Simulation summary

formula & space group & system & theory & remark & result \\
\hline
HfO2 & Pca21 & interstitial Mn & r2SCAN with HSE06 band edges & a lower state may be missing; less sure for a partly filled d or f shell; a charge may not be stable; the host's gap may be too narrow & (-2/-3) defect level above the top of the valence band 5.52 eV; (-2/-3) defect level below the bottom of the conduction band 0.56 eV \\
amorphous Ga-Zn oxide (Ga:Zn = 2:1) & - & O atom (bonded to 1 Ga and 2 Zn at 1.83 to 1.94 Å), defect-free, quenched sample 8 & LAK on r2SCAN geometries & such values missed their lab check; a learned potential made the glass & ¹⁷O C_Q 3.81 MHz \\